{"formula": "Ni4PdPt", "sg": "No. 123", "case": "(001)-oriented surface", "xc": "r2SCAN", "surface energy [J/m2]": 2.01}
{"formula": "Fe4CoAl5", "sg": "No. 83", "case": "(120)-oriented surface", "xc": "r2SCAN", "surface energy [J/m2]": 2.27}
{"formula": "boron diselenide", "sg": "No. 62", "case": "(001)-oriented surface", "xc": "r2SCAN", "surface energy [J/m2]": 0.02}
{"formula": "Cs3TlI4", "sg": "No. 166", "case": "(0001)-oriented surface", "xc": "r2SCAN", "surface energy [J/m2]": 0.14}
{"formula": "Cu2GeTeSe2", "sg": "No. 44", "case": "(101)-oriented surface", "xc": "r2SCAN", "surface energy [J/m2]": 0.35}
{"formula": "Ti3BO", "sg": "No. 63", "case": "(010)-oriented surface", "xc": "r2SCAN", "surface energy [J/m2]": 2.06}
{"formula": "strontium zirconate", "sg": "No. 74", "case": "(001)-oriented surface", "xc": "r2SCAN", "surface energy [J/m2]": 1.39}
{"formula": "Nb2WCoB3", "sg": "No. 63", "case": "(011)-oriented surface", "xc": "r2SCAN", "surface energy [J/m2]": 3.64}
{"formula": "Y2ZrBi2Se", "sg": "No. 194", "case": "(10-10)-oriented surface", "xc": "r2SCAN", "remark": "perhaps lowered by a distortion", "surface energy [J/m2]": 0.89}
{"formula": "V2CrAl", "sg": "No. 216", "case": "(311)-oriented surface", "xc": "r2SCAN", "surface energy [J/m2]": 2.39}
{"formula": "CoPd5Si2", "sg": "No. 11", "case": "(10-1)-oriented surface", "xc": "r2SCAN", "surface energy [J/m2]": 1.61}
{"formula": "CoAuO2", "sg": "No. 194", "case": "(20-21)-oriented surface, no spin", "xc": "r2SCAN", "remark": "may be polar", "surface energy [J/m2]": 1.38}
{"formula": "Fe3In2GaO9", "sg": "P63/mcm", "case": "(21-30) surface", "xc": "r2SCAN+U", "surface energy [J/m2]": 1.34}
{"formula": "LaMnSbTe", "sg": "No. 129", "case": "(201)-oriented surface", "xc": "r2SCAN+rVV10", "surface energy [J/m2]": 0.76}
{"formula": "Sc3SiB4", "sg": "No. 187", "case": "(11-21)-oriented surface", "xc": "r2SCAN", "surface energy [J/m2]": 2.08}
{"formula": "Hf2Ni9Ge", "sg": "No. 123", "case": "(113)-oriented surface, no spin", "xc": "PBEsol", "surface energy [J/m2]": 2.24}